First-principles data

crystal, space group, system, theory, remark, result
C2 Cd1 F6 O6 S2, R-3, -, HSE06+D3, -, net magnetization 0.00 μ_B/atom
Cs2Cu2TiTe4, C222, -, r2SCAN+rVV10, -, net magnetization 0.00 μ_B/atom
barium aluminum hydride BaAlH5, Pna21, (0 1 0) surface, "G0W0@r2SCAN, with the vacuum from r2SCAN", -, electron affinity χ at the G_0W_0 level 1.30 eV; ionisation energy of the most stable surface (G₀W₀) 6.02 eV
intermetallic PmCu3, P63/mmc, -, r2SCAN meta-GGA, -, volume 17.5 Å3/atom
η-carbide-type W3Fe3N, -, -, r2SCAN meta-GGA, -, volume 12.3 Å3/atom
As1 Ni1 O3, P-31m, (10-13) surface, r2SCAN+U, -, γ_surf 0.93 J/m^2
Mg2Al2Po5, P-3m1, (0001) surface, band alignment in G0W0 (on r2SCAN's bands), -, ionisation energy of the most stable surface (G₀W₀) 4.80 eV; electron affinity χ at the G_0W_0 level 4.35 eV
Dy3 N1 Se3, Pnma, -, HSE06 hybrid DFT, 4f levels left out, calculated smallest direct gap 1.90 eV
C2 Si1 V5, I4/mcm, O_i, DFT-LDA, -, E_bind (single O interstitial) 1.96 eV; relaxation volume of one O interstitial 7.9 Å^3; Δμ_tot of the cell upon incorporation of a single O atom 0.00 μ_B
magnesium gallium oxide Mg6Ga7O16, I-43d, -, r2SCAN meta-GGA, -, net magnetization 0.00 μ_B/atom
CrSnSbO6, P42nm, -, HSE06 hybrid DFT, -, calculated smallest direct gap 3.84 eV; density 6.43 g/cc; E_hull (compound itself excluded from the hull) -10 meV/atom
zirconium tin oxide Zr5Sn3O, P63/mcm, -, r2SCAN meta-GGA, -, bulk modulus 130 GPa